bare Ru(0001) slab, reaction Ru(acac)2(CO)2 → Ru(acac)2(CO)* + CO* (Ru(acac)2(CO)2 = bis(acetylacetonato)dicarbonylruthenium) at a full inhibitor layer of acetic acid (bound by AcOH → C2H3O2* + ½ H2; 7.6 per nm²), less one molecule per cell,, 1.57 nm² cell, gas at 10 Pa; transition-state theory on optB88-vdW//r2SCAN+rVV10 (remark: not checked against measurements; a higher saddle may lie on the way; from a constrained structure, not a true saddle; the inhibitors move aside, over an unknown barrier; the top may be a constrained point on the way into the layer; with estimated vibrations); Arrhenius activation energy of the reaction from the adsorbed state (250 °C) 2.17 eV; log10 of the rate constant of the reaction from the adsorbed state in s⁻¹ (250 °C) -9.5; log10 of the reverse rate constant in s⁻¹ (250 °C) 7.2; log10 of the forward rate per site in s⁻¹, ignoring the reverse reaction (250 °C) -14.7
TiN(111) fully covered by NH groups sitting where the next N atoms would be, reaction MoF6 → MoF5* + F*, 0.93 nm² cell, gas at 10 Pa; transition-state theory on optB88-vdW//r2SCAN+rVV10 (remark: r2SCAN+rVV10 missed its lab check on sticking probabilities; a structure isn't fully relaxed; crowded by its periodic images; the adsorbed molecule is an ion); Arrhenius activation energy of the reaction from the adsorbed state (250 °C) 1.18 eV; log10 of the rate constant of the reaction from the adsorbed state in s⁻¹ (250 °C) -1.7; log10 of the forward rate per site in s⁻¹, ignoring the reverse reaction (250 °C) -1.7
amorphous HfO2 with 6.7 OH per nm², reaction O-H* + Hf(NMe2)4 → O-Hf(NMe2)3* + HNMe2 (Hf(NMe2)4 = tetrakis(dimethylamido)hafnium) at a full inhibitor layer of butanoic acid (bound by nPrCOOH + OH* → C4H7O2* + H2O; 5.0 per nm²), less one molecule per cell,, 1.19 nm² cell, gas at 10 Pa; transition-state theory on optB88-vdW//r2SCAN+rVV10 (remark: not checked against measurements; a surface atom is drawn up, over an unknown barrier; an unconfirmed saddle; one patch of a glass that a learned potential made; the top may be a constrained point on the way into the layer; with estimated vibrations); Arrhenius activation energy of the reaction from the adsorbed state (250 °C) 1.22 eV; log10 of the rate constant of the reaction from the adsorbed state in s⁻¹ (250 °C) -2.5; log10 of the reverse rate constant in s⁻¹ (250 °C) 5.6; log10 of the reaction probability per collision (250 °C) -11.7
methyl-terminated amorphous SiO₂ with residual OH (2.8 Si-CH₃ and 1.4 OH per nm²), a model of SiOCH, reaction O-H* + Ni(dmap)2 → O-Ni(dmap)* + Hdmap (Ni(dmap)2 = bis(1-dimethylamino-2-propoxo)nickel), 1.45 nm² cell, gas at 10 Pa; transition-state theory on optB88-vdW//r2SCAN+rVV10 (remark: r2SCAN+rVV10 missed its lab check on sticking probabilities; a lower path may exist; a spin crossing wasn't calculated; its electronic state is in doubt; one patch of a glass that a learned potential made; the slab may have a lower form); Arrhenius activation energy of the reaction from the adsorbed state (250 °C) 0.74 eV; log10 of the rate constant of the reaction from the adsorbed state in s⁻¹ (250 °C) 6.9; log10 of the reverse rate constant in s⁻¹ (250 °C) 12.5; log10 of the reaction probability per collision (250 °C) -1.4